DFT results

r²SCAN-L gives potassium thallium iodide (KTl3I4) (Cmmm, orthorhombic) a theoretical energy band gap of 2.6 eV.

HSE06 predicts that scandium niobium phosphide (ScNbP2) (P4/mmm, tetragonal) has a theoretical energy band gap of 0.0 eV.

evGW0@r²SCAN gives ordered AlP0.5As0.5 (Pmn21, orthorhombic) (-1.2% uniaxial strain along [010]) a theoretical energy band gap of 2.5 eV.

r²SCAN+rVV10+SOC predicts that Rh2NiCuAl4 intermetallic (Amm2, orthorhombic) (at 5 GPa) has a theoretical energy band gap of 0.0 eV.